DFT results

| formula | symmetry | case | theory | remark | result | lab value |
|---|---|---|---|---|---|---|
| NpRh2Ge2 | I4/mmm, no. 139 | (110)-plane biaxial strain: +1.5% | HSE | - | average DOS within approximately ±0.2 eV of the Fermi level 0.334 states/eV per atom; spin polarisation in the vicinity of the Fermi level 6.11 %; maximum site-projected spin moment 3.817 Bohr magnetons | - |
| CsNa2P | Fm-3m | - | r²SCAN | without LO-TO splitting | top zone-centre optical mode 135 cm^-1 | - |
| CaSbO3 | R-3 | - | LDA | - | average volume per atom 13 Å3/atom | - |
| BaSrLaTaO6 | Cm | - | vdW-DF-C09 | doubtful | directionally averaged hole effective mass (harmonic mean) 3.247 m_0 | - |
| LaZn3Al | I4mm | -1.6% uniaxial strain along [110] | HSE | - | average DOS within approximately ±0.2 eV of the Fermi level 0.314 states/eV per atom | - |
| CoPd2 | Cmcm, no. 63 | ↑↑↓↓ spin order | OFR2 | - | average DOS within approximately ±0.4 eV of the Fermi level 1.117 states/eV per atom; maximum site-projected spin moment 2.049 Bohr magnetons; energy referenced to the solution from a parallel initial spin alignment 128.5 meV per Co atom | - |
| ZrS3 | Cmcm | at 1.5 GPa | HSE06+D3 | - | unit cell dimension a 5.069 Å; b lattice parameter 17.99 Å; c lattice constant 3.602 Å; mass density 3.789 g/cc; mean nearest-neighbor separation 2.320 Å; shortest Zr–neighbor distance in the first coordination shell 2.589 Å | ZrS3 (monoclinic, P21/m) at ambient pressure: density 3.66 g/cm³ (298 K) |
| SrLaLiSTe2 | Cmcm, no. 63 | - | HSE | doubtful: it includes the strain energy of another functional's geometry | formation energy from the elements -1.8 eV atom⁻¹ | - |
| Nb5MnRh4 | P4/mmm, no. 123 | - | HISS | - | average DOS within approximately ±0.2 eV of the Fermi level 0.472 states/eV per atom | - |
| AgPbOBr | P4/nmm, no. 129 | pressure: 1 GPa | rVV10 | - | average volume per atom 26 Å3/atom | - |
| Al3PAs2 | I-4m2, no. 119 | - | LDA | doubtful | electron effective mass 0.32 m_0 | - |
| GeSiCSn | Pmm2, no. 25 | - | PET-OMat-S (machine-learned potential) | - | formation energy from the elements 0.5 eV atom⁻¹ | - |